Computed values

We ran r²SCAN on hexagonal diamond Si and found that its percent a-axis strain at 1% volumetric strain is 0.34 and its % change in c per 1% change in cell volume is 0.32.
When Ruddlesden-Popper Sr2CoO4 is calculated with r²SCAN+U, the percent a-axis strain at 1% volumetric strain is 0.38 and the % change in c per 1% change in cell volume is 0.25.
When La3MnInS7 (P63) is calculated with r²SCAN, the percent a-axis strain at 1% volumetric strain is 0.24 and the % change in c per 1% change in cell volume is 0.52.
We ran r²SCAN on Ba4Ti3O10 (Fmm2) and found that its percent a-axis strain at 1% volumetric strain is 0.38, its per cent change in b-axis length for a unit-cell volume change of 1 per cent is 0.17 and its % change in c per 1% change in cell volume is 0.45.
When ordered Hg0.2Cd0.8S (R3m) is calculated with r²SCAN+rVV10, the percent a-axis strain at 1% volumetric strain is 0.33 and the % change in c per 1% change in cell volume is 0.34.
We ran r²SCAN on thortveitite-type Mg2As2O7 (C2/m) and found that its percent a-axis strain at 1% volumetric strain is 0.43, its per cent change in b-axis length for a unit-cell volume change of 1 per cent is 0.38 and its % change in c per 1% change in cell volume is 0.25.
When Mo3S4 (P-1) is calculated with r²SCAN, the percent a-axis strain at 1% volumetric strain is 0.32, the per cent change in b-axis length for a unit-cell volume change of 1 per cent is 0.41 and the % change in c per 1% change in cell volume is 0.32.
When In2CrVO6 (R3) is calculated with r²SCAN+U, the percent a-axis strain at 1% volumetric strain is 0.24 and the % change in c per 1% change in cell volume is 0.51.
We ran r²SCAN+rVV10 on Ba3Mg2Cu2Sb4 (P-3m1) and found that its percent a-axis strain at 1% volumetric strain is 0.30 and its % change in c per 1% change in cell volume is 0.40.
We ran r²SCAN on ordered Sn0.5Ge0.5O2 (I41md) and found that its percent a-axis strain at 1% volumetric strain is 0.43 and its % change in c per 1% change in cell volume is 0.14.
When MnSb2F12 (P-1) is calculated with r²SCAN+U+rVV10, the percent a-axis strain at 1% volumetric strain is 0.44, the per cent change in b-axis length for a unit-cell volume change of 1 per cent is 0.23 and the % change in c per 1% change in cell volume is 0.35.
When Pd5GaAs (P4/mmm) is calculated with r²SCAN, the percent a-axis strain at 1% volumetric strain is 0.34 and the % change in c per 1% change in cell volume is 0.33.
We ran r²SCAN on NASICON-type AgZr2(PO4)3 and found that its percent a-axis strain at 1% volumetric strain is 0.26 and its % change in c per 1% change in cell volume is 0.48.
When BaTiO3 (C2221) is calculated with r²SCAN, the percent a-axis strain at 1% volumetric strain is 0.45, the per cent change in b-axis length for a unit-cell volume change of 1 per cent is 0.26 and the % change in c per 1% change in cell volume is 0.29.
When SnP2O7 (P-1) is calculated with r²SCAN, the percent a-axis strain at 1% volumetric strain is 0.23, the per cent change in b-axis length for a unit-cell volume change of 1 per cent is 0.32 and the % change in c per 1% change in cell volume is 0.39.
We ran r²SCAN on SrRhGe3 (I4mm) and found that its percent a-axis strain at 1% volumetric strain is 0.36 and its % change in c per 1% change in cell volume is 0.29.
We ran r²SCAN+rVV10 on 3R-NbSe2 and found that its percent a-axis strain at 1% volumetric strain is 0.14 and its % change in c per 1% change in cell volume is 0.72.
We ran r²SCAN+rVV10 on AlH2P3O10·2H2O (P2/c) and found that its percent a-axis strain at 1% volumetric strain is 0.57, its per cent change in b-axis length for a unit-cell volume change of 1 per cent is 0.26 and its % change in c per 1% change in cell volume is 0.15.
We ran r²SCAN+rVV10 on MgMoTeO6 (P21212) and found that its percent a-axis strain at 1% volumetric strain is 0.12, its per cent change in b-axis length for a unit-cell volume change of 1 per cent is 0.26 and its % change in c per 1% change in cell volume is 0.62.
When CaTiSiO5 (C2/c) is calculated with r²SCAN, the percent a-axis strain at 1% volumetric strain is 0.50, the per cent change in b-axis length for a unit-cell volume change of 1 per cent is 0.20 and the % change in c per 1% change in cell volume is 0.40.
When BaFe2(P2O7)F2 (Pmmn) is calculated with r²SCAN+U, the percent a-axis strain at 1% volumetric strain is 0.10, the per cent change in b-axis length for a unit-cell volume change of 1 per cent is 0.39 and the % change in c per 1% change in cell volume is 0.50.
We ran r²SCAN on Hf2AlN MAX phase (P63/mmc) and found that its percent a-axis strain at 1% volumetric strain is 0.32 and its % change in c per 1% change in cell volume is 0.35.
When BaZn2Si2O7 (Cmcm) is calculated with r²SCAN, the percent a-axis strain at 1% volumetric strain is 0.08, the per cent change in b-axis length for a unit-cell volume change of 1 per cent is 0.82 and the % change in c per 1% change in cell volume is 0.10.
When I-Cu2WS4 is calculated with r²SCAN+rVV10, the percent a-axis strain at 1% volumetric strain is 0.11 and the % change in c per 1% change in cell volume is 0.79.
When LaF3 (P-3c1) is calculated with r²SCAN, the percent a-axis strain at 1% volumetric strain is 0.34 and the % change in c per 1% change in cell volume is 0.31.
We ran r²SCAN on LiMg(NH3)2(BH4)3 (P63/m) and found that its percent a-axis strain at 1% volumetric strain is 0.30 and its % change in c per 1% change in cell volume is 0.39.
When In3Se4 (R-3m) is calculated with r²SCAN+rVV10, the percent a-axis strain at 1% volumetric strain is 0.17 and the % change in c per 1% change in cell volume is 0.66.
We ran r²SCAN on double perovskite Sr2CuTeO6 and found that its percent a-axis strain at 1% volumetric strain is 0.22 and its % change in c per 1% change in cell volume is 0.55.
When ordered Mg0.5Cd0.5GeP2 (I-4) is calculated with r²SCAN, the percent a-axis strain at 1% volumetric strain is 0.30 and the % change in c per 1% change in cell volume is 0.40.
We ran r²SCAN on Ag2MgSiS4 (I-42m) and found that its percent a-axis strain at 1% volumetric strain is 0.34 and its % change in c per 1% change in cell volume is 0.33.
We ran r²SCAN on TiCr2AlC2 (P63/mmc) and found that its percent a-axis strain at 1% volumetric strain is 0.34 and its % change in c per 1% change in cell volume is 0.33.
We ran r²SCAN+rVV10 on TlSe-type In0.5Ga0.5Te and found that its percent a-axis strain at 1% volumetric strain is 0.41 and its % change in c per 1% change in cell volume is 0.19.